Simulation summary

monoclinic SrSn$_{3}$S$_{4}$ (space group Cm), interstitial H atom (H$_\text{i}$); the study of a defect in HSE06 (on r2SCAN+rVV10's structures); donor level below the CBM (HSE06): 0.68 eV; defect acceptor charge transition level (CTL) relative to E$_{V}$ from the HSE06 hybrid functional: 1.03 eV; deepest defect level from the nearest band edge (HSE06): 0.68 eV
TiZn (space group P4/mmm); r2SCAN meta-GGA; formation energy from the elements: -0.27 eV per atom
orthorhombic lanthanum monosilicide (LaSi) (space group Cmcm), (010) facet; r2SCAN meta-GGA; vacuum work function: 2.22 eV
orthorhombic Sr$_{2}$PdAs$_{2}$ (space group Immm), (211) facet; r2SCAN meta-GGA; vacuum work function: 3.37 eV
tetragonal ThSn$_{2}$O$_{4}$ (space group I4/mmm); r2SCAN+rVV10; formation energy from the elements: -2.58 eV per atom
BaFe2Al9 (space group P6/mmm), interstitial H; r2SCAN meta-GGA; H–host binding energy for a single guest atom: 0.30 eV; V(host + one H atom) − V(host): 1.8 Å^3; total magnetic moment of the cell with one extra H atom relative to the pristine cell: 0.00 μB
hexagonal CaYSi$_{4}$N$_{7}$ (space group P6$_{3}$); r2SCAN meta-GGA; volumetric mass density: 3.73 g/cc; cohesive energy (E$_{coh}$): 5.93 eV per atom
CdTe with 10^16.65 phosphorus dopant atoms per cubic centimetre, synthesized at 800 °C with the anion share set to 0.2; r2SCAN; log₁₀(p/cm⁻³): 17.00; acceptor ionization energy E$_{A}$: 0.0498 eV; base-10 logarithm of the compensating charge per cubic centimeter: 14.48; dopant chemical potential relative to saturation: -1.05 eV